Simulation summary

## 4H-SiC [P63mc], B on C's site next to Si on C's site, 4H polytype, charge 0, spin 1/2, on the quasi-cubic site of C and the quasi-cubic site of C, about C1 symmetry, nucleus: Si with 3 C at 1.88 to 1.89 Å and 1 B at 1.98 Å, 1.98 Å from the atom with the most spin
HSE06 results
remark: the isotropic part lacks core polarization
smallest-magnitude principal value of the ²⁹Si hyperfine tensor: -61.5 MHz
intermediate-magnitude principal value of the ²⁹Si hyperfine tensor: -63.8 MHz
²⁹Si HF tensor principal value Aii (largest in magnitude): -110 MHz